Calculations on Fm-3m PaAs(100) on F-43m BP(100) with r²SCAN+rVV10 with HSE06 band edges (remark: this method failed a lab check: a barrier's change between two metals on one substrate) yield an electron barrier of 1.18 eV and a hole barrier of 0.772 eV. Calculations on NbSe₂ (0001) (P6₃/mmc) deposited on BaSnO₃ (100) (Pm3̄m) with r²SCAN+rVV10 with HSE06 band edges (remark: this method failed a lab check: a barrier's change between two metals on one substrate) yield an electron barrier of 1.57 eV and a hole barrier of 1.02 eV. Calculations on AlInAs₂ (112) (P4̄m2) [zincblende (110)] covered by YB₂ (101̄1) (P6/mmm) with r²SCAN+rVV10 (remark: this method failed a lab check: work of separation) yield a work of separation of 1.67 J/m². Calculations on TiO₂ (100) (P4₂/mnm) on top of CaO (100) (Fm3̄m) with r²SCAN+rVV10 with HSE06 band edges yield a valence offset (film less substrate) of -2.21 eV and a conduction offset (film less substrate) of -4.15 eV. Calculations on ScPtSb (110) (F4̄3m) covered by Na₂PtO₂ (001) (Immm) with r²SCAN+rVV10 yield a work of separation of 1.06 J/m², a shortest distance across of 2.15 Å and an interface dipole of -2.46 eV. Calculations on TlBiS₂ (0001) (R3̄m) on top of Rb₂HgO₂ (101) (I4/mmm), coincidence cell 3 with r²SCAN+rVV10 with HSE06 band edges yield a valence offset (film less substrate) of 1.48 eV and a conduction offset (film less substrate) of -1.51 eV. With r²SCAN+rVV10, we obtain for P-6m2 TaN(11-20) on Fm-3m BaTe(100) a shortest distance across of 2.71 Å and an interface dipole of 1.56 eV. With r2SCAN, we obtain for NiYSi (space group No. 62) a volume of 17 Å³/atom.